DFT results

1. LaYCu2 (Amm2): DFT (PBEsol) lowest zone-centre optic mode frequency (negative when imaginary) 91.02 1/cm, e-ph coupling constant 0.673, electron mean free path (EMFP) at room temperature 2.743 nm
2. CdPbGeO4 (Pmc21): DFT (PBEsol) lowest zone-centre optic mode frequency (negative when imaginary) 54.61 1/cm